AgIn in P-3m1 | LDA (remark: doubtful) | mean density of states in a window of roughly ±0.2 eV centred on EF 0.296 states/eV per atom | avg. Fermi velocity vF 10.31 10⁵ m/s
hR3-CaSi₂, ε_[112̄0] = -2.4%, uniaxial | PBE | mean density of states in a window of roughly ±0.2 eV centred on EF 0.230 states/eV per atom | avg. Fermi velocity vF 4.091 10⁵ m/s | direction-averaged Drude plasma frequency 2.452 eV | orientationally averaged ρλ figure of merit 40.15 10⁻¹⁶ Ω m²
CInMg₃ in Pm3̄m, cubic | PBEsol+SOC | mean density of states in a window of roughly ±0.2 eV centred on EF 0.320 states/eV per atom
Heusler AlCu₂Zr in Fm3̄m, cubic | r2SCAN | mean density of states in a window of roughly ±0.2 eV centred on EF 0.296 states/eV per atom | avg. Fermi velocity vF 7.581 10⁵ m/s